First-principles data

GFN1-xTB (tight binding) predicts that rock-salt AgCl (Fm-3m) (at 1 GPa) has an electron band mass of 0.72 m_0. In experiments on AgCl (Fm-3m) at ambient pressure, the electron mass is 0.431 m_e (polaron mass, cyclotron resonance).